Within harmonic transition-state theory on optB88-vdW//rev-vdW-DF2, the decomposition of *IrCl(CO)3 to *IrCl(CO)2 and *CO on C2H5-modified Ir(111) (C2H5 coverage 3.9 nm⁻²) (A = 1.03 nm²) (remark: the same calculation in rev-vdW-DF2 missed its lab check on clean surfaces' barriers; the layer rearranges into a higher form than its reference, and a lower one may exist; an adsorbed state may be short-lived; it may split as it lands; may be too fast, as any rise to the separated fragments isn't counted) is found to have a log10 of the forward rate constant in s⁻¹ (200 °C) of 8.8, a log10 of the forward rate constant in s⁻¹ (300 °C) of 9.5 and a log10 of the forward rate constant in s⁻¹ (400 °C) of 9.9.
the reaction Mo((CH3)3CN)2* → Mo(CH3C(CH2)(CH3)N)((CH3)3CN)* + H* on Mo/Si-terminated tetragonal MoSi2(110) was studied in harmonic transition-state theory on rev-vdW-DF2 (remark: this method missed its lab check on barriers), where its log10 of the forward rate constant in s⁻¹ (200 °C) equals -2.0, its log10 of the forward rate constant in s⁻¹ (300 °C) equals 0.5, its log10 of the forward rate constant in s⁻¹ (400 °C) equals 2.3 and its log10 of the backward rate constant in s⁻¹ (300 °C, per site at unit coverages) equals 2.1.
Within harmonic transition-state theory on RPBE//rev-vdW-DF2, the reaction AlH(CH3)2* → AlH(CH3)* + CH3* on Al/Sc-terminated Al3Sc(111) precovered with 2.5 acac per nm² (2.03 nm² cell, acac: acetylacetonate) is found to have a log10 of the forward rate constant in s⁻¹ (200 °C) of 8.2, a log10 of the forward rate constant in s⁻¹ (300 °C) of 8.9, a log10 of the forward rate constant in s⁻¹ (400 °C) of 9.4, a log10 of the backward rate constant in s⁻¹ (300 °C, per site at unit coverages) of 8.9 and a log10 of the reaction probability per collision from the gas (300 °C, if the layer doesn't block it) of -4.2.
Within harmonic transition-state theory on r²SCAN+rVV10//rev-vdW-DF2, the reaction Ru(Me-amd)2(CO)2* → Ru(Me-amd)2(CO)* + CO* on Ru(0001) precovered with 23.9 B per nm² (1.59 nm² cell, Me-amd: N,N'-dimethylacetamidinate) (remark: the same calculation in rev-vdW-DF2 missed its lab check on clean surfaces' barriers; the surface itself rearranges; the barrier may be too high, as the path starts above the reactants' lowest state; the search may have missed a lower arrangement of the layer; may be too fast, as any rise to the separated fragments isn't counted) is found to have a log10 of the forward rate constant in s⁻¹ (200 °C) of -21.2, a log10 of the forward rate constant in s⁻¹ (300 °C) of -15.4 and a log10 of the forward rate constant in s⁻¹ (400 °C) of -11.3.
the reaction Rh(acac)(cod)* → Rh(cyclo[CH2CH2CHCHCH2CHCHCH])(acac)* + H* on Rh(211) precovered with 7.3 CO per nm² (1.78 nm² cell, acac: acetylacetonate, cod: 1,5-cyclooctadiene) was studied in harmonic transition-state theory on r²SCAN+rVV10//rev-vdW-DF2 (remark: the same calculation in rev-vdW-DF2 missed its lab check on clean surfaces' barriers; the slab's lower magnetic state isn't used; may be too fast, as any rise to the separated fragments isn't counted), where its log10 of the forward rate constant in s⁻¹ (200 °C) equals 0.8, its log10 of the forward rate constant in s⁻¹ (300 °C) equals 2.8 and its log10 of the forward rate constant in s⁻¹ (400 °C) equals 4.2.
MoO2I2(a) → MoO2I(a) + I(a) on the Mo(321) surface with a preadsorbed iodine density of 5.4 atoms/nm² (A = 1.11 nm²) was studied in harmonic transition-state theory on optB88-vdW//rev-vdW-DF2 (remark: the same calculation in rev-vdW-DF2 missed its lab check on clean surfaces' barriers; the layer rearranges into a higher form than its reference, and a lower one may exist; the saddle has no imaginary mode on a rigid slab; may be too fast, as any rise to the separated fragments isn't counted), where its log10 of the forward rate constant in s⁻¹ (200 °C) equals -2.3, its log10 of the forward rate constant in s⁻¹ (300 °C) equals 0.4 and its log10 of the forward rate constant in s⁻¹ (400 °C) equals 2.2.
the reaction Al(dmap)Cl* → Al(dmap)* + Cl* on Al/Cu-terminated θ-CuAl2(101) (dmap: 1-dimethylamino-2-propoxide) was studied in harmonic transition-state theory on rev-vdW-DF2 (remark: this method missed its lab check on barriers), where its log10 of the forward rate constant in s⁻¹ (200 °C) equals 7.1, its log10 of the forward rate constant in s⁻¹ (300 °C) equals 8.1, its log10 of the forward rate constant in s⁻¹ (400 °C) equals 8.8 and its log10 of the backward rate constant in s⁻¹ (300 °C, per site at unit coverages) equals 9.9.
Within harmonic transition-state theory on rev-vdW-DF2, Me-amd* + BH* formation from BHN(C(CH3)(NCH3))(CH3)* on a (0001)-oriented Co surface (Me-amd: N,N'-dimethylacetamidinate) (remark: this method missed its lab check on barriers) is found to have a log10 of the forward rate constant in s⁻¹ (200 °C) of 4.4, a log10 of the forward rate constant in s⁻¹ (300 °C) of 6.1, a log10 of the forward rate constant in s⁻¹ (400 °C) of 7.3 and a log10 of the backward rate constant in s⁻¹ (300 °C, per site at unit coverages) of 9.6.
the reaction Ru(PF3)4* → Ru(PF3)3* + PF3* on Al/Ru-terminated RuAl(110) was studied in harmonic transition-state theory on optB88-vdW//rev-vdW-DF2 (remark: the same calculation in rev-vdW-DF2 missed its lab check on barriers), where its log10 of the forward rate constant in s⁻¹ (200 °C) equals 8.4, its log10 of the forward rate constant in s⁻¹ (300 °C) equals 9.2, its log10 of the forward rate constant in s⁻¹ (400 °C) equals 9.7 and its log10 of the backward rate constant in s⁻¹ (300 °C, per site at unit coverages) equals 0.3.
the reaction Ti(CH3)2Cp2* → Ti(cyclo[CCHCHCHCH])(CH3)2(Cp)* + H* on Si-terminated C54-TiSi2(111) precovered with 5.5 I per nm² (A = 1.82 nm²) was studied in harmonic transition-state theory on RPBE//rev-vdW-DF2 (remark: the surface itself rearranges; the layer rearranges into a higher form than its reference, and a lower one may exist; may be too fast, as any rise to the separated fragments isn't counted; the reactant is unbound in this method, so this means little), where its log10 of the forward rate constant in s⁻¹ (200 °C) equals -17.5, its log10 of the forward rate constant in s⁻¹ (300 °C) equals -12.3 and its log10 of the forward rate constant in s⁻¹ (400 °C) equals -8.7.
the reaction Al(C2H5)Cl* → AlCl* + C2H5* on Al-terminated NiAl(100) was studied in harmonic transition-state theory on rev-vdW-DF2 (remark: this method missed its lab check on barriers), where its log10 of the forward rate constant in s⁻¹ (200 °C) equals 8.7, its log10 of the forward rate constant in s⁻¹ (300 °C) equals 9.3, its log10 of the forward rate constant in s⁻¹ (400 °C) equals 9.8 and its log10 of the backward rate constant in s⁻¹ (300 °C, per site at unit coverages) equals 4.8.
the reaction CH3C(O)CHC(CH2)O* → CH3CCHC(CH2)O* + O* on Ni/Si-terminated NiSi(010) (axes b < a < c) was studied in harmonic transition-state theory on RPBE//rev-vdW-DF2, where its log10 of the forward rate constant in s⁻¹ (200 °C) equals -2.1, its log10 of the forward rate constant in s⁻¹ (300 °C) equals 0.5, its log10 of the forward rate constant in s⁻¹ (400 °C) equals 2.4 and its log10 of the backward rate constant in s⁻¹ (300 °C, per site at unit coverages) equals -6.2.
Within harmonic transition-state theory on RPBE//rev-vdW-DF2, the reaction Al(C2H5)2(dmap)* → Al(C2H5)2* + dmap* on Al-terminated Ni2Al3(10-11) (dmap: 1-dimethylamino-2-propoxide) is found to have a log10 of the forward rate constant in s⁻¹ (200 °C) of 10.1, a log10 of the forward rate constant in s⁻¹ (300 °C) of 10.7, a log10 of the forward rate constant in s⁻¹ (400 °C) of 11.1, a log10 of the backward rate constant in s⁻¹ (300 °C, per site at unit coverages) of 7.2 and a log10 of the reaction probability per collision from the gas (300 °C) of -5.7.
Hf(NH2)F3* → Hf(NH)F3* + H* on Hf/N-terminated HfN(100) was studied in harmonic transition-state theory on RPBE//rev-vdW-DF2 (remark: the barrier may be too low, as DFT didn't follow the whole path), where its log10 of the forward rate constant in s⁻¹ (200 °C) equals 6.3, its log10 of the forward rate constant in s⁻¹ (300 °C) equals 7.5, its log10 of the forward rate constant in s⁻¹ (400 °C) equals 8.4 and its log10 of the backward rate constant in s⁻¹ (300 °C, per site at unit coverages) equals 2.3.
the reaction ZrF4* + AlCl2* → AlCl2F* + ZrF3* on D0₂₃-structured ZrAl3(110) with Al termination was studied in harmonic transition-state theory on RPBE//rev-vdW-DF2, where its log10 of the forward rate constant in s⁻¹ (200 °C, per site at unit coverages) equals 5.8, its log10 of the forward rate constant in s⁻¹ (300 °C, per site at unit coverages) equals 7.1, its log10 of the forward rate constant in s⁻¹ (400 °C, per site at unit coverages) equals 8.0 and its log10 of the backward rate constant in s⁻¹ (300 °C, per site at unit coverages) equals 9.6.
the reaction Al(dmap)(CH3)2* → Al(CH3)2* + dmap* on Cu(111) (dmap: 1-dimethylamino-2-propoxide) was studied in harmonic transition-state theory on rev-vdW-DF2 (remark: this method missed its lab check on barriers; DFT didn't follow the whole path), where its log10 of the forward rate constant in s⁻¹ (200 °C) equals 1.8, its log10 of the forward rate constant in s⁻¹ (300 °C) equals 3.8, its log10 of the forward rate constant in s⁻¹ (400 °C) equals 5.1, its log10 of the backward rate constant in s⁻¹ (300 °C, per site at unit coverages) equals 9.3 and its log10 of the reaction probability per collision from the gas (300 °C) equals -6.2.
Within harmonic transition-state theory on r²SCAN+rVV10//rev-vdW-DF2, the reaction Si3H8* → SiH3SiHSiH3* + H* on Ni-terminated δ-Ni2Si(100) (axes b < a < c) precovered with 5.7 CO per nm² (1.05 nm² cell) (remark: the same calculation in rev-vdW-DF2 missed its lab check on clean surfaces' barriers; the layer rearranges into a higher form than its reference, and a lower one may exist; it may split as it lands) is found to have a log10 of the forward rate constant in s⁻¹ (200 °C) of 7.9, a log10 of the forward rate constant in s⁻¹ (300 °C) of 8.8 and a log10 of the forward rate constant in s⁻¹ (400 °C) of 9.4.
Within harmonic transition-state theory on RPBE//rev-vdW-DF2, the dissociation of SiI2N(C(CH3)(NCH3))(CH3)* into Me-amd* and SiI2* on Co/Si-terminated CoSi2(110) (Me-amd: N,N'-dimethylacetamidinate) is found to have a log10 of the forward rate constant in s⁻¹ (200 °C) of 7.3, a log10 of the forward rate constant in s⁻¹ (300 °C) of 8.2 and a log10 of the forward rate constant in s⁻¹ (400 °C) of 8.9.
Within harmonic transition-state theory on optB88-vdW//rev-vdW-DF2, the reaction Al(EtCp)Cl* → Al(EtCp)* + Cl* on Al/Ir-terminated IrAl(110) (remark: the same calculation in rev-vdW-DF2 missed its lab check on barriers; an adsorbate's ring lies on the surface, and has nearly left its metal) is found to have a log10 of the forward rate constant in s⁻¹ (200 °C) of -0.5, a log10 of the forward rate constant in s⁻¹ (300 °C) of 1.7 and a log10 of the forward rate constant in s⁻¹ (400 °C) of 3.2.
Within harmonic transition-state theory on RPBE//rev-vdW-DF2, the reaction SiH2SiH2* → 2 SiH2* on Sc/Si-terminated ScSi(010) (axes c < a < b) is found to have a log10 of the forward rate constant in s⁻¹ (200 °C) of 5.0, a log10 of the forward rate constant in s⁻¹ (300 °C) of 6.4, a log10 of the forward rate constant in s⁻¹ (400 °C) of 7.4 and a log10 of the backward rate constant in s⁻¹ (300 °C, per site at unit coverages) of 7.4.
Within harmonic transition-state theory on optB88-vdW//rev-vdW-DF2, the reaction Pt(CH3)3(Cp)* → Pt(CH3)2(Cp)* + CH3* on Si-terminated PtSi(011) (axes b < a < c) precovered with 5.7 I per nm² (A = 1.58 nm²) (remark: the same calculation in rev-vdW-DF2 missed its lab check on clean surfaces' barriers; the surface itself rearranges; may be too fast, as any rise to the separated fragments isn't counted) is found to have a log10 of the forward rate constant in s⁻¹ (200 °C) of 0.5, a log10 of the forward rate constant in s⁻¹ (300 °C) of 2.6, a log10 of the forward rate constant in s⁻¹ (400 °C) of 4.0 and a log10 of the reaction probability per collision from the gas (300 °C, if the layer doesn't block it) of -10.6.
dissociation of adsorbed Si3H8 into SiH3SiHSiH3* and H* on Si-terminated WSi2(112) (tetragonal phase) bearing 4.0 N(CH3)2 per nm² (A = 1.24 nm²) was studied in harmonic transition-state theory on RPBE//rev-vdW-DF2 (remark: the reactant is unbound in this method, so this means little), where its log10 of the forward rate constant in s⁻¹ (200 °C) equals -13.3, its log10 of the forward rate constant in s⁻¹ (300 °C) equals -9.2 and its log10 of the forward rate constant in s⁻¹ (400 °C) equals -6.2.
NH(a) + O(a) → OH(a) + N(a) on Pt(111) was studied in harmonic transition-state theory on rev-vdW-DF2 (remark: this method missed its lab check on barriers), where its log10 of the forward rate constant in s⁻¹ (200 °C, per site at unit coverages) equals -2.1, its log10 of the forward rate constant in s⁻¹ (300 °C, per site at unit coverages) equals 0.6, its log10 of the forward rate constant in s⁻¹ (400 °C, per site at unit coverages) equals 2.5 and its log10 of the backward rate constant in s⁻¹ (300 °C, per site at unit coverages) equals 3.3.
the reaction Al(C2H5)I2* → Al(C2H5)I* + I* on Al/Cu-terminated η2-CuAl(001) (axes b < c < a) was studied in harmonic transition-state theory on optB88-vdW//rev-vdW-DF2 (remark: the same calculation in rev-vdW-DF2 missed its lab check on barriers), where its log10 of the forward rate constant in s⁻¹ (200 °C) equals 9.9, its log10 of the forward rate constant in s⁻¹ (300 °C) equals 10.4, its log10 of the forward rate constant in s⁻¹ (400 °C) equals 10.7, its log10 of the backward rate constant in s⁻¹ (300 °C, per site at unit coverages) equals 10.4 and its log10 of the reaction probability per collision from the gas (300 °C) equals 0.0.
Within harmonic transition-state theory on rev-vdW-DF2, the reaction Ta(N(CH3)2)5(NH)* + H* → Ta(N(CH3)2)4(NH)* + HN(CH3)2* on N-terminated ε-TaN(10-11) (remark: this method missed its lab check on barriers) is found to have a log10 of the forward rate constant in s⁻¹ (200 °C, per site at unit coverages) of -5.6, a log10 of the forward rate constant in s⁻¹ (300 °C, per site at unit coverages) of -2.2, a log10 of the forward rate constant in s⁻¹ (400 °C, per site at unit coverages) of 0.2 and a log10 of the backward rate constant in s⁻¹ (300 °C, per site at unit coverages) of -20.4.